DFT results

Ni(N2H5)2(SO4)2 in P-1 by r²SCAN+rVV10 => bulk modulus 53 GPa
cubic O7 Ti1 V2 in Pa3̄ by r²SCAN+U => bulk modulus 68 GPa
delafossite AgInO₂ by r²SCAN+rVV10 => bulk modulus 132 GPa
delafossite AgScO₂ by r2SCAN => bulk modulus 137 GPa